Calculated properties

Calculations on Ba2CaMoO6 in No. 87 with hybrid DFT (HSE06) yield a calculated E_g (direct) of 3.57 eV.
Calculations on MgTaOsIr in F-43m with DFT (r2SCAN) yield a calculated E_g (direct) of 0.27 eV and a calculated electronic band gap E_g with SOC included of 0.15 eV.
With hybrid DFT (HSE06), we obtain for LaNb3O6 in No. 189 a calculated E_g (direct) of 2.23 eV.
With hybrid DFT (HSE06), we obtain for AuInS2 in R-3m a calculated E_g (direct) of 2.11 eV, a D_calc of 6.52 g cm⁻³ and an E_compound − E_competing phases of -16 meV per atom.
Calculations on Al4Si3O12 in No. 63 with r²SCANh yield a calculated E_g (direct) of 6.24 eV, a D_calc of 3.68 g cm⁻³ and an E_compound − E_competing phases of 100 meV per atom.
Calculations on Zn2SnO4 in R-3 with hybrid DFT (HSE06) yield a calculated E_g (direct) of 2.87 eV and a D_calc of 5.69 g cm⁻³. When Zn2SnO4 (spinel, Fd-3m) is measured, the density is 6.393 g/cm³ (X-ray density).
Calculations on Cu3VSe2S2 in No. 35 with r²SCANh yield a calculated E_g (direct) of 2.06 eV, a calculated electronic band gap E_g with SOC included of 1.66 eV, a D_calc of 4.65 g cm⁻³ and an E_compound − E_competing phases of -1 meV per atom.
With hybrid DFT (HSE06), we obtain for Pb2O3 in No. 148 a calculated E_g (direct) of 3.52 eV, a calculated electronic band gap E_g with SOC included of 3.19 eV, a D_calc of 7.80 g cm⁻³ and an E_compound − E_competing phases of 20 meV per atom. As measured, Pb2O3 (P21/c) has a density of 10.05 g/cm³ (298 K).
Calculations on ordered Sn0.75Ge0.25Se in No. 26 with hybrid DFT (HSE06) yield a calculated E_g (direct) of 1.40 eV and a calculated electronic band gap E_g with SOC included of 1.09 eV.
Calculations on TmAgSe2 in No. 62 with hybrid DFT (HSE06) (remark: 4f levels left out) yield a calculated E_g (direct) of 2.67 eV.
Calculations on Sc2Ga4O9 in No. 12 with hybrid DFT (HSE06) yield a calculated E_g (direct) of 4.74 eV, a calculated electronic band gap E_g with SOC included of 4.74 eV, a D_calc of 5.00 g cm⁻³ and an E_compound − E_competing phases of 5 meV per atom.
Calculations on Gd2CrO6 in No. 15 with hybrid DFT (HSE06) yield a calculated E_g (direct) of 2.23 eV.